{"compound": "interstitial O in amorphous In2O3", "system": "at a site where it rests at charge 0 as a peroxide ion, with O bonded to In at 2.13 Å, and O bonded to In at 2.11 Å, In at 2.17 Å", "method": "HISS", "remark": "a learned potential made the glass; not checked against measurements, and a related check on crystals missed; one site in one model; includes a lasting rearrangement of the glass", "transition level below conduction band (0/-2) [eV]": 0.75, "transition level above valence band (0/-2) [eV]": 2.26}
{"compound": "amorphous InGaZnO_x (In/Ga/Zn molar ratio 1/3/2)", "system": "O atom (bonded to 1 In and 2 Ga; 3.95 Å from the defect) at an O vacancy (charge +2; the missing O was bonded to 2 In and 1 Ga; nearest metals Ga at 2.0 Å, Ga at 2.4 Å, In at 2.4 Å, In at 3.0 Å and Ga at 3.0 Å)", "method": "LAK on r2SCAN geometries", "remark": "such values missed their lab check; a learned potential made the glass; includes a lasting rearrangement of the glass", "quadrupole coupling C_Q of ¹⁷O [MHz]": 4.37}
{"compound": "clean (111) surface of copper", "system": "reaction [C6H6N]* + Hf(MeCp)2Me(OMe) → Me* + [C6H6N]Hf(MeCp)2(OMe) (Hf(MeCp)2Me(OMe) = methoxo(methyl)bis(methylcyclopentadienyl)hafnium) at a full inhibitor layer of aniline (bound by aniline → C6H6N* + ½ H2; 5.4 per nm²), 1.48 nm² supercell, gas pressure 10 Pa", "method": "transition-state theory on optB88-vdW//r2SCAN+rVV10", "remark": "not checked against measurements; a surface atom is drawn up, over an unknown barrier; an inhibitor lifts off the surface, over an unknown barrier; from a constrained structure, not a true saddle; its electronic state is in doubt; the final products' energy is unknown; with estimated vibrations", "log10 of the net rate per site in s⁻¹, ignoring competing reactions (150 °C)": -22.0, "log10 of the net rate per site in s⁻¹, ignoring competing reactions (250 °C)": -18.4, "log10 of the net rate per site in s⁻¹, ignoring competing reactions (350 °C)": -16.0}
{"compound": "MoOI3 adsorbed on Si-terminated Mo3Si(110)", "method": "rev-vdW-DF2", "shortest bond from adsorbate Mo to surface Si [Å]": 2.46, "shortest bond from adsorbate Mo to surface Mo [Å]": 2.68, "shortest bond from adsorbate I to surface Si [Å]": 2.83, "shortest bond from adsorbate I to surface Mo [Å]": 2.92, "shortest bond from adsorbate O to surface Si [Å]": 1.73, "shortest bond from adsorbate O to surface Mo [Å]": 2.16}
{"compound": "CO adsorbed on amorphous SiO2 with 4.1 Si-CH3 per nm²", "system": "coverage 0.69 per nm², intact", "method": "r2SCAN+rVV10", "remark": "one small patch, and a learned potential made the glass", "shortest nonbonded distance from adsorbate C to surface O [Å]": 3.12, "largest change in C-O bond length on adsorption [Å]": 0.000}
{"compound": "Zn(C2H5)(acac) adsorbed on Rh(111)", "system": "acac: acetylacetonate", "method": "rev-vdW-DF2", "remark": "this method missed its lab check on binding energies", "harmonic free energy of adsorption at 10 Pa (200 °C) [eV]": -0.84, "harmonic free energy of adsorption at 10 Pa (300 °C) [eV]": -0.52, "harmonic free energy of adsorption at 10 Pa (400 °C) [eV]": -0.19}
{"compound": "fcc Ir(111) with an ordered adlayer of one O atom per primitive surface cell", "system": "primitive surface cell", "method": "r2SCAN meta-GGA", "remark": "the layer's order was imposed", "mean Ir-O bond length between added atoms and the substrate [Å]": 2.00}
{"compound": "amorphous Si3N4 with 4.3 NH2 and 4.3 NH per nm²", "system": "benzotriazole adsorbed, 1.16 nm² cell, gas at 10 Pa", "method": "transition-state theory on optB88-vdW//r2SCAN+rVV10", "remark": "not checked against measurements; one patch of a glass that a learned potential made; the slab has a lower form", "log10 of the equilibrium fractional coverage by the intact molecule, ignoring reactions (250 °C)": -2.3}
{"compound": "H₂O(a) + Cl(a) → HCl(a) + OH(a) on RuAl(100) (Al-terminated)", "method": "rev-vdW-DF2", "remark": "this method missed its lab check; a lower minimum lies just before the saddle", "activation barrier from the separately adsorbed reactants [eV]": 0.94}
{"compound": "NiAl(110) with 4.3 Cl per nm² on its terrace", "system": "etch step *AlCl + *Cl → AlCl2(g) (the Al is an adatom, and takes Cl from the terrace), 0.92 nm² cell", "method": "r2SCAN+rVV10", "Bader charge of the reacting Al atom at the transition state [e]": 1.84, "Bader charge of the reacting Cl atom at the transition state [e]": -0.77}
{"compound": "amorphous MoO3 with 4.1 OH per nm² (a model of molybdenum's native oxide)", "system": "H2O adsorbed on a full inhibitor layer of (dimethylamino)trimethylsilane (bound by SiMe3(NMe2) + H* → SiC3H9* + C2H7N; 2.7 per nm²), 1.46 nm² cell", "method": "r2SCAN+rVV10", "remark": "this method missed its lab check on layers' densities and losses; one patch of a glass that a learned potential made", "molecular adsorption energy (negative if bound) [eV]": -0.44}
{"compound": "amorphous GeO2", "system": "reaction Ge-O + HF → Ge-F + H-O of one molecule with one Ge-O bond, at one 1.76 Å bond picked as typical, with the attacked Ge bonded to O at 1.74, O at 1.76, O at 1.76 and O at 1.77 Å, and the leaving O to 2 Ge at an angle of 126° to the bond", "method": "r2SCAN on r2SCAN+rVV10 geometries", "remark": "barely checked against measurements; a learned potential made the glass; probably about 0.2 eV too low, to judge by coupled cluster on molecules; the attacked bond doesn't fully break", "transition-state energy (relative to the free gas and the empty glass) [eV]": 0.52, "activation barrier (from the molecule's lowest state beside the bond) [eV]": 0.84}
{"compound": "fluorine at the asymmetric (10 6̄ 4̄ 1)/(8 6̄ 2̄ 9̄) grain boundary with 70° misorientation in hexagonal close-packed ruthenium", "system": "lowest-energy configuration from the search, coverage 7.94 nm⁻²", "method": "r2SCAN meta-GGA", "remark": "not checked against measurements; the solute changed the boundary's structure; a lower structure may exist", "segregation energy from its most stable site in bulk Ru (negative if bound) (mean per solute atom) [eV]": -3.75}
{"compound": "diamond cubic Si", "space_group": "Fd-3m", "system": "S on Si's site next to interstitial Ni, net spin 1 μB at charge +1 and 0 μB at charge 0, in a metastable form at charge +1", "method": "r2SCAN meta-GGA", "remark": "it has rearranged away from the named sites; such barriers missed their lab check, and real ones can be far lower", "Marcus capture barrier (electron capture at charge +1) [eV]": 0.20, "Marcus capture barrier (hole capture at charge 0) [eV]": 0.01}
{"compound": "O vacancy near the o-Hf₀.₅Zr₀.₅O₂(100)/a-SiO₂ interface", "system": "5.0 Å into the amorphous SiO2 from interface 1, total charge 0, reaction: Si-Si + H2 → Si-H + H-Si", "method": "HSE06 hybrid DFT", "remark": "one path at one site in one model; may include a change elsewhere in the stack; not checked against measurements", "forward barrier [eV]": 2.09, "reverse barrier [eV]": 2.81, "reaction energy (final less initial state) [eV]": -0.72}
{"compound": "β-phase Ga₂O₃(010) surface after hydroxylation, with areal densities of 5.8 nm⁻² for terminal OH and 5.8 nm⁻² for bridging OH", "system": "reaction O-H* + MgCp2 → O-Mg(C5H5)* + CpH (first ligand exchange), 1.37 nm² surface cell", "method": "r2SCAN+rVV10", "remark": "this method missed its lab check on barriers; a higher saddle may lie on the way", "activation barrier (from the adsorbed state) [eV]": 0.25, "transition-state energy (relative to the separated reactants) [eV]": -1.43, "reverse barrier (from the adsorbed products) [eV]": 0.61, "overall barrier (largest rise from any state to a later one, desorption included) [eV]": 0.75}
{"compound": "the gas-phase dissociative ionization e⁻ + IrH3 → IrH2⁺ + H + 2 e⁻", "method": "PBE0-D3(BJ)//ωB97X-D3(BJ)", "remark": "not checked against measurements", "thermochemical threshold energy at 0 K [eV]": 11.84}
{"compound": "reaction cyclo[CH(SiCl₂)CHCHCHCH]* → cyclo[CH(SiCl)CHCHCHCH]* + Cl* on Si-terminated CoSi₂(111)", "method": "harmonic transition-state theory on r2SCAN+rVV10//rev-vdW-DF2", "remark": "the same calculation in rev-vdW-DF2 missed its lab check on barriers", "log10 of the forward rate constant in s⁻¹ (200 °C)": 8.5, "log10 of the forward rate constant in s⁻¹ (300 °C)": 9.4, "log10 of the forward rate constant in s⁻¹ (400 °C)": 9.9, "log10 of the backward rate constant in s⁻¹ (300 °C, per site at unit coverages)": 9.7}
{"compound": "underdense amorphous InGaZnO₄ of density 5.53 g/cm³", "system": "O atom (bonded to 1 In and 2 Ga; 3.96 Å from the defect) at interstitial H (charge -1; as a hydroxyl; nearest metals Ga at 2.3 Å, Ga at 2.4 Å, Ga at 3.0 Å, Ga at 3.0 Å and Ga at 3.1 Å)", "method": "HSE06 on r2SCAN geometries", "remark": "such values missed their lab check; a learned potential made the glass; metals trap two of the electrons, and in HSE06 such forms are almost never as stable as charge +1; includes a lasting rearrangement of the glass", "quadrupole coupling C_Q of ¹⁷O [MHz]": 6.00}
{"compound": "freestanding (1̄01)-oriented monoclinic HfO₂ (P21/c) thin film with a thickness of 8 cation layers", "system": "NH₃ uptake: 3 per 35 Å² per face", "method": "one-shot HSE06 on r2SCAN+rVV10 orbitals and geometries", "remark": "this method missed its lab check; some molecules are loosely bound and turn easily; sensitive to the arrangement of H; the k-mesh can miss a band edge", "ionisation energy (from the bulk band edge, face with the higher vacuum level) [eV]": 5.41, "ionisation energy (from the bulk band edge, face with the lower vacuum level) [eV]": 4.89}
{"compound": "Si nitride Si-N bond cleavage by F⁻ (Si(NH₂)F₂-NH₂ cluster, water as solvent)", "system": "3 extra explicit H2O, [etchant] = 1 M, associative pathway", "method": "ωB97M-V/SMD//B3LYP-D4", "remark": "this method missed its lab check", "electronic energy of the third intermediate relative to the separated reactants (adduct) [kJ/mol]": -99.5, "electronic energy of the fourth transition state relative to the separated reactants (Si-F forms) [kJ/mol]": -49.1, "electronic energy of the fourth intermediate relative to the separated reactants (adduct) [kJ/mol]": -103.1, "electronic energy of the fifth transition state relative to the separated reactants (H transfer) [kJ/mol]": -86.9, "electronic energy of the fifth intermediate relative to the separated reactants (adduct) [kJ/mol]": -109.0, "electronic energy of the sixth transition state relative to the separated reactants (H transfer) [kJ/mol]": -79.2}
{"compound": "wurtzite GaN", "system": "N vacancy next to a Mg dopant on a Ga site, charge +1, spin 1/2, about Cs symmetry, nucleus: Ga with 4 N at 1.93 to 2.00 Å, 6.25 Å from the atom with the most spin", "method": "HSE06 hybrid DFT", "remark": "this charge is never the stable one; rough, as it's sensitive to the k-mesh; the isotropic part lacks core polarization", "isotropic ⁶⁹Ga hyperfine coupling a [MHz]": 24.2, "axial ⁶⁹Ga hyperfine coupling b (A∥ = a + 2b) [MHz]": 1.36}
{"compound": "boron-doped wurtzite Ga₀.₇₅Sc₀.₂₅N (8.33% of cation sites)", "system": "zero stress, single Ga₃₂Sc₁₂B₄N₄₈ SQS, lowest-energy unconstrained switching path found, 48 f.u. reversed", "method": "r2SCAN+rVV10", "volume per cation site (at the transition state) [Å³]": 23.35, "c/a ratio (at the transition state)": 1.551, "calculated band gap (at the transition state) [eV]": 2.58}
{"compound": "hafnon (HfSiO₄)", "system": "H interstitial next to a N dopant on an O site, spin-1/2 center with charge +1 and roughly C1 symmetry", "method": "HSE06 hybrid DFT", "remark": "this charge is never the stable one", "net spin on all the H atoms [electrons]": 0.03, "net spin on all the Hf atoms [electrons]": 0.00, "net spin on all the N atoms [electrons]": 0.73, "net spin on all the O atoms [electrons]": 0.23, "net spin on all the Si atoms [electrons]": 0.00}